Simulation summary

## Nb(100)–1L GeS interface
r2SCAN+rVV10 with HSE06 band edges results
remark: the sheet didn't stay whole; this method failed a lab check: a barrier's change between two contacts, against spectra
ΦBn: 0.847 eV
ΦBp: 1.55 eV

## P42/mnm MoO2(101) on F-43m ZnSe(110)
r2SCAN+rVV10 with HSE06 band edges results
remark: this method failed a lab check: a barrier's change between two metals on one substrate
ΦBn: 0.533 eV
ΦBp: 1.81 eV

## VSi2 on Si(110)
r2SCAN with HSE06 band edges results
ΦBn: 0.674 eV
ΦBp: 0.445 eV
experimental value: VSi2 on Si: Schottky barrier for electrons 0.65 eV (n-type, highest reported value)

## Pt(111) on WO3(−101) (monoclinic tungsten trioxide structure)
r2SCAN+rVV10 with HSE06 band edges results
ΦBn: 0.105 eV

## trigonal ZrTe2(0001)/trigonal HfSe2(0001) Schottky contact
r2SCAN+rVV10 with HSE06 band edges results
remark: this method failed a lab check: a barrier's change between two metals on one substrate
ΦBn: 0.241 eV
ΦBp: 0.758 eV

## Tl/Si(110) contact
r2SCAN with HSE06 band edges results
ΦBn: 0.710 eV
ΦBp: 0.409 eV

## fcc Ag(100)/tetragonal InGaAs2(001) [zincblende (100)] Schottky contact, lattice match 3
r2SCAN+rVV10 with HSE06 band edges results
remark: this method failed a lab check: a barrier's change between two metals on one substrate
ΦBn: 0.292 eV
ΦBp: 0.268 eV

## P63/mmc Sr(10-11) on I4/mmm K2MgH4(001)
r2SCAN+rVV10 with HSE06 band edges results
remark: this method failed a lab check: a barrier's change between two metals on one substrate
ΦBn: 1.42 eV
ΦBp: 3.18 eV

## bcc Cs(110)/cubic GaP(110) Schottky contact
r2SCAN+rVV10 with HSE06 band edges results
remark: this method failed a lab check: a barrier's change between two metals on one substrate
ΦBn: 0.932 eV
ΦBp: 1.28 eV
experimental value: Cs on GaP: Schottky barrier for electrons 0.93 eV (single crystal, (110) face, photoemission spectroscopy), Schottky barrier for holes 1.34 eV (single crystal, (110) face, photoemission spectroscopy)

## Cd/ZnSe(110) contact
r2SCAN with HSE06 band edges results
remark: this method failed a lab check: a barrier's change between two contacts on one III–V crystal; this method failed a lab check: a barrier's change between two nitrides or other such compounds on Si or Ge
ΦBn: 1.01 eV
ΦBp: 1.28 eV

## Fm-3m Al(111) on Pnma SrZnO2(001)
r2SCAN+rVV10 with HSE06 band edges results
remark: this method failed a lab check: a barrier's change between two metals on one substrate
ΦBn: 0.303 eV
ΦBp: 3.55 eV

## trigonal PtSe2(0001)/rhombohedral AgInO2(01-12) Schottky contact
r2SCAN+rVV10 with HSE06 band edges results
remark: this method failed a lab check: a barrier's change between two metals on one substrate
ΦBn: 0.448 eV
ΦBp: 1.17 eV

## hexagonal LaZn5(0001)/orthorhombic GeSe(100) Schottky contact
r2SCAN+rVV10 with HSE06 band edges results
remark: this method failed a lab check: a barrier's change between two metals on one substrate
ΦBn: 0.532 eV
ΦBp: 0.800 eV

## W/CdTe(001) contact
r2SCAN with HSE06 band edges results
remark: this method failed a lab check: a barrier's change between two contacts on one III–V crystal; this method failed a lab check: a barrier's change between two nitrides or other such compounds on Si or Ge
ΦBn: 0.701 eV
ΦBp: 0.542 eV
experimental value: W on CdTe: Schottky barrier for holes 1.05 eV

## Fm-3m Au(100) on I4/mcm AgAuF4(101)
r2SCAN+rVV10 with HSE06 band edges results
remark: this method failed a lab check: a barrier's change between two metals on one substrate
ΦBn: 0.911 eV
ΦBp: 1.39 eV

## Fd-3m YNi2(111) on P63/mmc MoS2(0001)
r2SCAN+rVV10 with HSE06 band edges results
remark: this method failed a lab check: a barrier's change between two metals on one substrate
ΦBn: 0.566 eV
ΦBp: 0.880 eV

## hexagonal AuSn(10-11)/cubic SrS(100) Schottky contact
r2SCAN+rVV10 with HSE06 band edges results
remark: this method failed a lab check: a barrier's change between two metals on one substrate
ΦBn: 1.51 eV
ΦBp: 1.90 eV

## TaC(100)–1L SnS2 interface
r2SCAN+rVV10 with HSE06 band edges results
remark: the sheet didn't stay whole; this method failed a lab check: a barrier's change between two contacts, against spectra
ΦBn: 0.0612 eV
ΦBp: 2.40 eV

## Fm-3m Ag(111) on P43212 SiO2(100)
r2SCAN+rVV10 with HSE06 band edges results
remark: this method failed a lab check: a barrier's change between two metals on one substrate
ΦBn: 4.20 eV
ΦBp: 3.39 eV
experimental value: Ag on SiO2 (amorphous): Schottky barrier for electrons 4.2 eV (film, metal Fermi level to oxide conduction band edge)

## Mg(10-10)–1L WSe2 interface
r2SCAN+rVV10 with HSE06 band edges results
remark: this method failed a lab check: a barrier's change between two contacts, against spectra
ΦBn: 0.513 eV
ΦBp: 1.24 eV

## NiGe/Ga2AsSb(001) contact
r2SCAN with HSE06 band edges results
remark: this method failed a lab check: a barrier's change between two contacts on one III–V crystal; this method failed a lab check: a barrier's change between two nitrides or other such compounds on Si or Ge
ΦBn: 0.142 eV
ΦBp: 0.270 eV

## P63/mmc Mg(0001) on F-43m ScPdSb(110)
r2SCAN+rVV10 with HSE06 band edges results
remark: this method failed a lab check: a barrier's change between two metals on one substrate
ΦBn: 0.275 eV
ΦBp: 0.125 eV

## cubic PdCu3(110)/rhombohedral LaAlO3(11-20) Schottky contact
r2SCAN+rVV10 with HSE06 band edges results
remark: this method failed a lab check: a barrier's change between two metals on one substrate
ΦBn: 1.95 eV
ΦBp: 3.29 eV

## fcc Pd(100)/rhombohedral Ga3PO7(11-20) Schottky contact
r2SCAN+rVV10 with HSE06 band edges results
remark: this method failed a lab check: a barrier's change between two metals on one substrate
ΦBn: 2.29 eV
ΦBp: 3.18 eV